Task: estimate the HSE result for interstitial Fe in Ga7AlAs8 in F-43m (an ordered alloy).
Answer: d_NN(Fe–As) at q = +2 2.47 angstrom and d_NN(Fe–Ga) at q = +1 2.54 angstrom